Calculated properties

According to r2SCAN meta-GGA, lithium diffusion by exchange with a vacancy in Ti3SiC2 (titanium silicocarbide) [P63/mmc, no. 194] (occupying the Si lattice site, associated with a missing Si atom) has a μ(Li) in the lowest-energy state of 0 μ_B, a ground-state relaxation volume of 4.3 Å³, a minimum Li-Ti distance in the ground state of 2.76 Å and a minimum Li-Si distance in the ground state of 2.84 Å.